compound	symmetry	system	theory	remark	result
Sc6ZrSe8 (scandium zirconium selenide)	No. 139	Zr_{i}^{0} center, 30 atoms/cell	r2SCAN	-	average DOS within approximately ±0.4 eV of the Fermi level 0.493 states/eV per atom
intermetallic Ir12CoNi2	No. 87	-	PBEsol	-	average DOS within approximately ±0.4 eV of the Fermi level 1.143 states/eV per atom; degree of spin polarisation around EF -1.45 %; maximum local spin moment 1.164 μB; mixing energy relative to Ir4Ni and Ir4Co in the I4/m structure -0.092 meV/atom
intermetallic HfZrSn	No. 189	-	PET-OMat-S (machine-learned potential)	-	Hill shear modulus 50.26 GPa; Hill-averaged Young's modulus 131.0 GPa; stiffness matrix element C11 181.8 GPa; stiffness matrix element C12 78.65 GPa; stiffness matrix element C13 88.17 GPa; stiffness matrix element C33 133.7 GPa
MnRhAsO	No. 129	N_{i}^{0} center, 32 atoms/cell	LDA	-	average DOS within approximately ±0.4 eV of the Fermi level 0.341 states/eV per atom; degree of spin polarisation around EF 6.13 %; total magnetic moment per cell 2.614 μB; maximum local spin moment 4.183 μB
spinel Mg2VO4	-	C_{O} center, 1 of 16 replaced	PBEsol	-	cell length a 8.349 Å; average distance from the dopant atom to the nearest neighboring atom 1.695 Å; relative change in volume per atom 0.788 %
(11-20)-oriented Pb4SnS4Te surface	No. 160	4.2 Å thick film	HSE03	-	calculated minimum direct energy gap 1.772 eV
Sc2InSe	R-3m	-	SevenNet-0 (machine-learned potential)	doubtful: it relaxed to a cell whose proportions differ from the given one's by over 8%	Hill shear modulus 27.75 GPa; Hill-averaged Young's modulus 74.07 GPa; stiffness matrix element C11 98.51 GPa; stiffness matrix element C12 44.58 GPa; stiffness matrix element C13 72.39 GPa; stiffness matrix element C33 122.3 GPa
(010)-oriented BaAgSbSe3 surface	No. 11	6.3 Å thick film	HSE06	doubtful: it includes the strain energy of another functional's geometry	E_surf 0.45 J/m2
Ti2NbIn	P4/mmm	(110) surface, 9.4 Å film	MS1	doubtful: it includes the strain energy of another functional's geometry	E_surf 1.85 J/m2
CsLiCu2Br4 (cesium lithium copper bromide)	No. 23	(100)-oriented surface, 9.8 Å thick film	LDA	doubtful: it includes the strain energy of another functional's geometry	E_surf 0.26 J/m2
Ti2VCN2	No. 107	P_{C} center, 1 of 5 replaced	LDA	-	average DOS within approximately ±0.4 eV of the Fermi level 0.519 states/eV per atom
TaMo3Ge4Si4	No. 6	C_{i}^{0} center, 24 atoms/cell	TM	-	average DOS within approximately ±0.4 eV of the Fermi level 0.174 states/eV per atom